Computed values

Crystal; Case; Functional; Remark; Result
amorphous SiO2 with 4.1 OH per nm²; reaction O-H* + SiH3(NSi2H6) → O-SiH2(NSi2H6)* + H2 (first ligand exchange), 1.45 nm² cell; r2SCAN+rVV10; one patch of a glass that a learned potential made; "bond distance of the new Si-O bond in the product state 1.66 angstrom; bond distance of the new H-O bond in the product state 0.97 angstrom"
Si(111) terminated with one H per outermost Si atom; "etch step (*Si)2SiF2 + H2O2(g) → (*Si)SiF2(OH) + *Si(OH) (H2O2 breaking the Si-Si back bond; once the site has reacted with 1 HF), 1.15 nm² cell"; r2SCAN+rVV10; -; "length of the new Si-O bond in the product (shorter of two) 1.66 Å; length of the new Si-O bond in the product (longer of two) 1.71 Å"